DFT results

corundum (Al₂O₃), oxygen-site vacancy paired with fluorine at the oxygen position, charge 0, spin 1/2, about C1 symmetry, nucleus: F with 3 Al at 1.77 to 2.07 Å, part of the defect, 2.53 Å from the atom with the most spin by HSE06 (remark: in a test radical the isotropic part was over 25% off the all-electron value) → principal ¹⁹F hyperfine value (smallest in size) 1073 MHz, principal ¹⁹F hyperfine value (middle in size) 1078 MHz, principal ¹⁹F hyperfine value (largest in size) 1305 MHz, core-polarization part of the isotropic ¹⁹F hyperfine coupling -29.8 MHz